Simulation summary

When a MnPRh(010) slab (space group Pnma) (3.6 Å thick film) is calculated with PBEsol, the surface energy is 1.98 J/m².

We ran r²SCAN+D3(BJ) on a two-dimensional structure of kaolinite (Al₂H₄O₉Si₂) (number of layers: 1) and found that its height between the outermost atoms is 5.258 Å, its lattice constant a is 5.114 Å and its lattice constant b is 8.856 Å.

We ran PBEsol on a neutral molybdenum vacancy defect (Va_{Mo}) in MoRu₃V₂ (space group P4/mmm) (24-atom supercell, referenced to the pure elements) and found that its formation energy is 2.33 eV.

We ran r2SCAN on Al₂Ba₂Zn (space group C2/m) and found that its density of states within about 0.4 eV of the Fermi level is 0.706 states/eV per atom.

We ran PBEsol on a neutral yttrium-on-iron antisite (Y_{Fe}) in Fe₃Ni₂Y (space group P6/mmm) (36-atom host supercell) and found that its density of states within about 0.4 eV of the Fermi level is 1.113 states/eV per atom, its spin polarisation near the Fermi level is -32.40 %, its net spin moment of the cell is 37.88 μB and its largest spin moment on one atom is 2.253 μB.

When an Ir₂Si(010) slab (space group Pnma) (8.0 Å thick film) is calculated with r²SCAN+SOC, the work function is 5.11 eV.

We ran r2SCAN on a cadmium-for-palladium substitution (Cd_{Pd}) (site 2 of 2) in Pd₃RhZr₈ (space group P4/mmm) (1/12 substitution) and found that its density of states within about 0.4 eV of the Fermi level is 0.716 states/eV per atom.

We ran r2SCAN on MoTi₅ (space group P1̄) and found that its lattice constant a is 2.871 Å, its lattice constant b is 5.425 Å, its lattice constant c is 6.925 Å, its density is 5.523 g/cm³, its mean distance to the nearest neighbour is 2.636 Å and its shortest distance between two atoms is 2.599 Å.

When a Co₄Fe₅Pd(101) slab (space group P4/m) (10.4 Å thick film) is calculated with r2SCAN, the mean distance to the nearest neighbour is 2.395 Å, the distance between the film's outermost nuclei is 9.703 Å and the shortest distance between two atoms is 2.289 Å.

We ran r2SCAN on a sulfur-for-chlorine substitution (S_{Cl}) (site 3 of 3) in a sheet of Cl₃INV (5.56% S doping) (remark: doubtful) and found that its electron affinity is 6.12 eV.

When an aluminum-for-gallium substitution (Al_{Ga}) in GaIr₇ (space group Fm3̄m) (1/4 substitution) is calculated with r²SCAN+SOC, the density of states within about 0.4 eV of the Fermi level is 0.806 states/eV per atom.

We ran HSE06 on an O₆Ta₂V(112̄0) slab (space group P3̄1m) (5.2 Å thick film) (remark: doubtful: it includes the strain energy of another functional's geometry) and found that its surface energy is 1.38 J/m².